Calculated properties

With GGA-PBEsol, we obtain for NbNiSi in P4/nmm a DOS near EF (about ±0.2 eV) of 0.802 states/eV per atom, a G_Hill of 112.4 GPa, an E_VRH of 287.8 GPa, a C11 of 321.0 GPa, a C12 of 169.8 GPa and a C13 of 152.6 GPa. Calculations on rhombohedral Mg₂Pt₃Si in R-3m, #166 with HSE yield a DOS near EF (about ±0.2 eV) of 0.148 states/eV per atom.